{"compound": "NaLiTaNbO6", "space_group": "R3", "method": "PBEsol", "excess enthalpy over a mechanical mixture of R3 NaLiTa2O6 and R3 NaLiNb2O6 [meV per atom]": 1.698}